| Compound | Space group | System | Method | Remark | Result | measured |
|---|---|---|---|---|---|---|
| ordered In0.5GaAl0.5O3 | R3, #146 | neutral Ga monovacancy (V_{Ga}) (site 2 of 2), 40-atom cell, from the pure elements | PBEsol | - | defect formation energy 9.48 eV | - |
| α-HgS | - | - | SCAN | doubtful: it includes the strain energy of another functional's geometry | formation energy from the elements -0.18 eV atom⁻¹ | formation enthalpy -58.2 kJ/mol (298 K, red form) |
| B2 TiZn(110) slab | Pm-3m, #221 | 13.1 Å film | r2SCAN | doubtful: it includes the strain energy of another functional's geometry | surface energy 2.07 J m⁻² | - |
| 2H-SnS2 | P-3m1, #164 | Al replacing Sn (Al_{Sn}), under -1.2% of biaxial strain in the (0001) plane, 1 in 9 | r2SCAN+D3(BJ) | doubtful: it includes the strain energy of another functional's geometry | substitution energy E_sub -0.33 eV | - |
| Al1 Cl1 Cu1 N1(11-20) slab | P3m1, #156 | 6.5 Å film | SevenNet-l3i5+D3(BJ) (machine-learned potential) | - | surface energy 1.10 J m⁻² | - |
| lead tin oxide (Pb3SnO4) | Pm, #6 | ultrathin sheet, 1 layer | r2SCAN | doubtful | CBM depth below vacuum 2.54 eV | - |
| chromium tantalum oxide (CrTaO4) | I4_1md, #109 | (110) facet, 9.3 Å film | PBE | doubtful: it includes the strain energy of another functional's geometry | surface energy 1.14 J m⁻² | - |
| GeSb2S4 | R3m | neutral Ge-on-Sb antisite (site 2 of 2), 28-atom cell, from the pure elements | rev-vdW-DF2 | - | defect formation energy -0.12 eV | - |